DFT results

intermetallic Hf₂Zn₂In (#65) by r2SCAN meta-GGA → 400–700 nm absorption cross section per volume of a sphere in water in the small-particle limit 14 μm²/μm³, 700–1350 nm absorption cross section per volume of a sphere in water in the small-particle limit 4.8 μm²/μm³
thallium uranium tin sulfide Tl₃U₃SnS₈ (#166) by r2SCAN+rVV10 → Fermi-level density of states g(EF) in the presence of SOC 0.28 per eV per atom
C₂₁H₁₂F₃NO₃ (#2) by r2SCAN+rVV10 → closest H–O contact distance 1.03 Å, closest C–H contact distance 1.08 Å, closest C–O contact distance 1.21 Å, closest C–N contact distance 1.31 Å, closest C–F contact distance 1.34 Å, closest C–C contact distance 1.35 Å
cerium nickel boride CeNi₄B (#191) by r2SCAN meta-GGA → B 2p electron count per atom (filled states) 2.6, occupied B 2p band centre relative to EF -4.38 eV
C1 Ce2 Re2 Si2 (#12) by r2SCAN meta-GGA → closest Re–C contact distance 1.94 Å, closest Re–Si contact distance 2.44 Å, closest Ce–C contact distance 2.71 Å
intermetallic Mo₅NiIr₄ (#123) by r2SCAN meta-GGA → average Bader charge of Mo 0.78 e, average Bader charge of Ni -0.49 e, average Bader charge of Ir -0.85 e
Ba4 P2 Se1 (#141) by r2SCAN+rVV10 → Vzz at the Ba nucleus 1.85 ×10²¹ V/m², EFG asymmetry (Ba) 0.92, magnitude of CQ(Ba) 10.6 MHz, max. NQR freq. (Ba) 5.98 MHz, Vzz at the P nucleus 1.86 ×10²¹ V/m², EFG asymmetry (P) 0.73
thulium platinum boride TmPt₂B (#180) by r2SCAN meta-GGA → density of states at the Fermi level 0.19 per eV per atom
YPt2Au (I4/mmm) by r2SCAN meta-GGA → density of states at the Fermi level 0.30 per eV per atom
NaBr3 (Pnma) by r2SCAN+rVV10 → mean Bader basin volume V_Bader of Na 10.3 Å3, mean Bader basin volume V_Bader of Br 36.8 Å3
thallium beryllium manganese telluride TlBeMnTe₃ (#63) by r2SCAN+rVV10 → net magnetization 0.29 T, degree of spin polarisation at the Fermi energy 92 %
Sc2MgNi2 (P4/mbm) by r2SCAN meta-GGA → Sc 3d electron count per atom (filled states) 2.0, occupied Sc 3d band centre relative to EF -1.94 eV, Ni 3d electron count per atom (filled states) 8.9, occupied Ni 3d band centre relative to EF -1.95 eV
C8H4Cu3IN8 (C2/m) by r2SCAN+rVV10 shifted to the HSE06 gap → RI at 589 nm (27° from the c axis) 1.92, n(589 nm) at 62° from the a axis 2.22, refractive index at 589 nm for light polarized along b 2.35
LaIrPdGe2 (P4/nmm) by r2SCAN meta-GGA → interband imaginary permittivity ε″ at 3 eV 9.5, interband imaginary permittivity ε″ at 5 eV 8.3
C₃₀H₂₄N₁₀O₂ (#2) by r2SCAN+rVV10 → energy above the convex hull 218 meV atom⁻¹, cohesive energy (E_coh) 5.21 eV/atom, ρ_calc 1.48 g cm⁻³
sodium palladium sulfide Na₂PdS₂ (#71) by r2SCAN shifted to the HSE06 gap → calculated onset–gap separation (E_onset − E_gap) 0.80 eV, energy at which direct absorption first reaches 10 per micrometre 2.48 eV, linear absorption coefficient (direct transitions, 589 nm) 0.00 per μm, limiting efficiency of a 0.5-micrometre-thick solar cell based on the direct absorption spectrum 8.8 %